Ta$_3$Ti$_5$ [P4/mmm]
functional: AM05
remark: doubtful: it relaxed to a cell whose proportions differ from the given one's by over 8%
formation energy: 0.10 eV/atom

MgZn4Se3Te2 [R3m]
functional: hybrid DFT (HSE06)
calculated smallest valence-to-conduction band gap at the same k-point: 1.577 eV

Pb2SrHf2O7 [I4/mmm]
functional: hybrid DFT (HSE06)
calculated band-gap energy: 3.56 eV

SSe$_2$Te$_2$Zn$_5$ [R3m]
functional: M05
calculated band-gap energy: 2.35 eV